DFT results

[r2SCAN meta-GGA] Mg4NbS4O (Cm, monoclinic): density of states within about 0.4 eV of the Fermi level = 0.433 states/eV per atom, highest zone-centre vibration of the computed cell = 406.5 cm⁻¹